Q: What does transition-state theory on HSE06-D3(BJ)//r2SCAN+rVV10 with a ωB97M-V cluster correction give for the etch step (*Ge)2(*GeH)Ge(OH) + HCl(g) → (*Ge)2(*GeH)GeCl + H2O(g) (HCl replacing OH) on (OH + H)/Ge(100)-(2×1) (one pair on each dimer, every OH on the same side of the row) (at the Ge that starts bonded to O at 1.80, Ge at 2.44, Ge at 2.45 and Ge at 2.52 Å, whose 1.80 Å bond breaks, 1.28 nm² cell) (remark: r2SCAN+rVV10 missed its lab check on barriers; a higher saddle may lie on the way; the saddle covers only a later part of the step)?
A: The log10 of the rate of crossing the barrier in s⁻¹ (from the gas at 1 Torr, per free site, 600 °C) is 4.3, the log10 of the rate constant of crossing the barrier in s⁻¹ (from the start of the path, 25 °C) is 10.3, the log10 of the rate constant of crossing the barrier in s⁻¹ (from the start of the path, 250 °C) is 11.4 and the log10 of the rate constant of crossing the barrier in s⁻¹ (from the start of the path, 600 °C) is 12.0.

Q: What does DFT-r2SCAN give for orthorhombic MgNiGe in Pnma (remark: not checked against measurements)?
A: The squared Drude plasma energy (along a) is 12.5 eV², the squared Drude plasma energy (along b) is 31.1 eV² and the squared Drude plasma energy (along c) is 20.3 eV².

Task: estimate the HSE06 ΔSCF on r2SCAN+rVV10 geometries result for an N atom (in C8H18N2W; bonded to C and W; one of 2 alike) of the adsorbed product of the step O-H* + O-W(NtBu)2(NMe2)* → (O)2W(NtBu)2* + HNMe2 (earlier: W(NtBu)2(NMe2)2 binds at O-H and loses NMe2 as HNMe2) on am-SiO2 with a surface OH concentration of 4.1 per nm² (coverage 0.69 per nm²) (remark: not checked against measurements; one small patch, and a learned potential made the glass; the surface is metastable, as it has a lower form; the product may have lower forms).
Answer: core-level N 1s binding-energy shift (relative to N bonded to C and W in gaseous W(NtBu)2(NMe2)2) 0.89 eV

Q: What does rev-vdW-DF2 give for an ordered monolayer of the alcohol C8H18O (R-OH → RO* + ½ H2, R = octyl) on bare Co(0001) (3.81 molecules per nm², 1 per cell)?
A: The number of gauche bonds in the tails is 0 per cell, the mean number of bonds to the surface is 3 per molecule and the mean bond length from the molecule's O to the surface's Co is 2.00 Å.

Task: estimate the transition-state theory on ωB97M-V//r2SCAN+rVV10 result for the reaction [C2H3O2]* + HfCp2Cl2 → Cl* + [C2H3O2]Hf(C5H5)2Cl* (HfCp2Cl2 = dichlorobis(cyclopentadienyl)hafnium) at a full inhibitor layer of acetic acid (bound by AcOH + OH* → C2H3O2* + H2O; 6.7 per nm²), less one molecule per cell, on amorphous HfO2 film surface with an areal OH density of 6.7/nm² (1.19 nm² cell, gas at 10 Pa) (remark: not checked against measurements; an unconfirmed saddle; one patch of a glass that a learned potential made; with estimated vibrations).
Answer: log10 of the rate constant of the reaction from the adsorbed state in s⁻¹ (250 °C) 2.1

Task: estimate the DFT-PBEsol result for the Σ13 (431)[-111] symmetric tilt grain boundary in fluorite NiSi2 (remark: not checked against measurements).
Answer: work of separation 1.94 J/m²

Q: What does DFT (LDA) give for anatase-type TiO2 containing 1 oxygen vacancy and 2 Ti-site Al for every 8 formula units (lowest arrangement found, (101) film at -2% biaxial strain, space group P1, the ideal anatase cell's axes) (remark: the same calculation in r2SCAN+rVV10 missed its lab check; the anatase cell is partly reconstructed; functionals give different space groups; for one orientation of the dopants; r2SCAN+rVV10 missed a lab check of how strain shifts anatase's soft mode)?
A: The soft-mode frequency along a is 583 cm-1, the soft-mode frequency along b is 129 cm-1, the soft-mode frequency along c is 349 cm-1, the soft-mode share of the ionic permittivity along a is 0.18, the soft-mode share of the ionic permittivity along b is 0.11 and the soft-mode share of the ionic permittivity along c is 0.14.

Q: What does r2SCAN + harmonic transition-state theory give for O migration by the interstitial mechanism in WC in P-6m2 (in the fastest direction, along [001], under 1 bar of O2, as if the solution stayed dilute and no compound formed) (remark: not checked against measurements; a lower path may have been missed)?
A: The log10 of the permeability in atoms/(m s) (100 °C) is -48.7, the log10 of the permeability in atoms/(m s) (400 °C) is -18.9 and the log10 of the permeability in atoms/(m s) (800 °C) is -5.0.

Task: estimate the HSE06-D3(BJ)//r2SCAN+rVV10 with a CCSD(T) cluster correction result for the etch step (*Si)3SiCl + HF(g) → (*Si)3SiF + HCl(g) (HF replacing Cl) on Cl-Si(111) surface with each top Si atom singly terminated (1.15 nm² cell) (remark: r2SCAN+rVV10 missed its lab check on barriers; a higher saddle may lie on the way).
Answer: activation barrier (from the adsorbed state) 1.77 eV, transition-state energy (relative to the separated reactants) 1.65 eV and reverse barrier (from the adsorbed products) 1.97 eV

Task: estimate the HSE06 on r2SCAN+rVV10 geometries result for germanium-doped wurtzite Al0.67Sc0.33N (6.25% of the cation sites) with 2.08% compensating cation vacancies (stress-free, one quasi-random Al28Sc16Ge3N48 cell, lowest unconstrained path found for polarization reversal in 48 formula units) (remark: not checked against measurements).
Answer: switching barrier 62.3 meV per formula unit

Task: estimate the ωB97M-V/C-PCM//B3LYP-D4 result for water-induced B–O bond scission in aqueous B(OH)2-OB(OH)2 (a molecular model of B2O3) (3 further explicit waters, in pure water, associative path) (remark: this method missed its lab check; the change with temperature is unreliable).
Answer: log10 of the Eyring rate per bond in s⁻¹ (80 °C, in pure water) 3.5 and log10 of the Eyring rate per bond in s⁻¹ (160 °C, in pure water) 3.8

Q: What does DFT-r2SCAN give for B2 RuGa in Pm-3m (remark: not checked against measurements)?
A: The electron-phonon coupling constant λ is 0.491, the transport electron-phonon coupling constant λ_tr is 0.561 and the logarithmic average phonon energy ω_log is 14.8 meV.